DFT results

Q: What does r²SCAN give for Au1 C1 Ti3 (Pm-3m)?
A: The phonon energy ħω below which 50% of the resistivity ρ(77 K) arises is 16 meV.

Q: What does PBEsol + spin-orbit coupling give for IrTe2 (iridium ditelluride) (C2/m)?
A: The phonon energy ħω below which 50% of the resistivity ρ(77 K) arises is 12 meV.

Q: What does r²SCAN give for Co3 Ge2 Sn1 (P6/mmm)?
A: The phonon energy ħω below which 50% of the resistivity ρ(77 K) arises is 14 meV.

Task: estimate the r²SCAN result for Ir1 Rh1 Sc1 Si2 (I-4m2).
Answer: phonon energy ħω below which 50% of the resistivity ρ(77 K) arises 16 meV

Q: What does r²SCAN give for Ir1 La1 Rh1 (Imma)?
A: The phonon energy ħω below which 50% of the resistivity ρ(77 K) arises is 11 meV.

Q: What does r²SCAN give for NaTl-type NaIn?
A: The phonon energy ħω below which 50% of the resistivity ρ(77 K) arises is 9.2 meV.

Q: What does PBEsol + spin-orbit coupling give for Pd3 Te2 (Cmcm)?
A: The phonon energy ħω below which 50% of the resistivity ρ(77 K) arises is 8.4 meV.

Task: estimate the PBEsol result for Nb7 P4 (C2/m).
Answer: phonon energy ħω below which 50% of the resistivity ρ(77 K) arises 18 meV

Task: estimate the PBEsol + spin-orbit coupling result for C4 Ta3 Zr1 (Pm-3m).
Answer: phonon energy ħω below which 50% of the resistivity ρ(77 K) arises 14 meV

Q: What does r²SCAN give for ZrB12 (zirconium dodecaboride) (Fm-3m)?
A: The phonon energy ħω below which 50% of the resistivity ρ(77 K) arises is 11 meV.

Q: What does r²SCAN give for Pt2 Te3 (R-3m)?
A: The phonon energy ħω below which 50% of the resistivity ρ(77 K) arises is 9.6 meV.

Task: estimate the r²SCAN result for Zr2CN (R-3m).
Answer: phonon energy ħω below which 50% of the resistivity ρ(77 K) arises 23 meV

Q: What does r²SCAN give for Heusler TmPd2In?
A: The phonon energy ħω below which 50% of the resistivity ρ(77 K) arises is 6.9 meV.

Task: estimate the r²SCAN result for Cu1 S4 Zr2 (Fd-3m).
Answer: phonon energy ħω below which 50% of the resistivity ρ(77 K) arises 12 meV

Q: What does PBEsol + spin-orbit coupling give for WN (tungsten mononitride) (Cm)?
A: The phonon energy ħω below which 50% of the resistivity ρ(77 K) arises is 14 meV.

Q: What does r²SCAN give for As7 Re3 (Im-3m)?
A: The phonon energy ħω below which 50% of the resistivity ρ(77 K) arises is 13 meV.

Task: estimate the PBEsol + spin-orbit coupling result for Au2 Nb3 (I4/mmm).
Answer: phonon energy ħω below which 50% of the resistivity ρ(77 K) arises 14 meV

Q: What does PBEsol + spin-orbit coupling give for Ru1 Si3 Th1 (I4mm)?
A: The phonon energy ħω below which 50% of the resistivity ρ(77 K) arises is 15 meV.

Task: estimate the PBEsol + spin-orbit coupling result for shandite-type Rh3Pb2Se2.
Answer: phonon energy ħω below which 50% of the resistivity ρ(77 K) arises 7.8 meV

Q: What does r²SCAN give for Ba2 Zn1 (I4/mmm)?
A: The phonon energy ħω below which 50% of the resistivity ρ(77 K) arises is 7.8 meV.

Task: estimate the r²SCAN result for B2 Ni1 W2 (Immm).
Answer: phonon energy ħω below which 50% of the resistivity ρ(77 K) arises 19 meV

Q: What does r²SCAN give for NiPo (P63/mmc)?
A: The phonon energy ħω below which 50% of the resistivity ρ(77 K) arises is 11 meV.

Task: estimate the r²SCAN result for hexagonal close-packed zinc metal.
Answer: phonon energy ħω below which 50% of the resistivity ρ(77 K) arises 7.8 meV

Q: What does PBEsol + spin-orbit coupling give for V2WMo2 (R-3m)?
A: The phonon energy ħω below which 50% of the resistivity ρ(77 K) arises is 22 meV.